| formula | space group | theory | theoretical electronic band gap of a single layer [eV] |
|---|---|---|---|
| SrSb2F12 | No. 5 | HSE | 7.56 |